Formula, Case, Theory, Remark, BDE(0 K) [eV]
gas-phase dissociation Si(NH2)(NMe2)3 → Si(NH2)(NMe2)2 + NMe2, -, r2SCAN-D4//ωB97X-D3(BJ), not checked against measurements, 3.83
gas-phase dissociation PO(OMe) → PO + OCH3, -, PBE0-D3(BJ)//ωB97X-D3(BJ), not checked against measurements, 4.14
removal of one bromine atom from an isolated SbCl2Br molecule to leave SbCl2, -, r2SCAN-D4//ωB97X-D3(BJ), not checked against measurements, 2.85
gas-phase dissociation Zr(MeCp)Me(OMe) → Zr(MeCp)(OMe) + CH3, -, B2GP-PLYP-D3(BJ)//ωB97X-D3(BJ), not checked against measurements, 2.99
gas-phase dissociation i-C4H10 → iPr + CH3, parent molecule: isobutane, PBE0-D3(BJ)//ωB97X-D3(BJ), not checked against measurements, 3.55
gas-phase dissociation SiMe2(NHMe) → SiMe(NHMe) + CH3, -, r2SCAN-D4//ωB97X-D3(BJ), not checked against measurements, 2.09
the gas-phase dissociation SbO(OH) → Sb(OH) + O, -, PBE0-D3(BJ)//ωB97X-D3(BJ), not checked against measurements, 4.61
gas-phase dissociation PtMe → Pt + CH3, -, r2SCAN-D4//ωB97X-D3(BJ), not checked against measurements; a ground state's spin is unsure, 2.97
removal of one oxygen atom from an isolated WOF molecule to leave WF, -, r2SCAN-D4//ωB97X-D3(BJ), not checked against measurements, 7.83
gas-phase dissociation CuCp(PMe3) → CuCp + PMe3, -, B2GP-PLYP-D3(BJ)//ωB97X-D3(BJ), not checked against measurements, 2.43
removal of one oxygen atom from an isolated ZrOBr molecule to leave ZrBr, -, CCSD(T)//ωB97X-D3(BJ), not checked against measurements; some of this molecule's thresholds have a large triples correction; a ground state's spin is unsure, 8.08
removal of one fluorine atom from an isolated FeF2(CO)2 molecule to leave FeF(CO)2, -, PBE0-D3(BJ)//ωB97X-D3(BJ), not checked against measurements; a ground state's spin is unsure, 4.34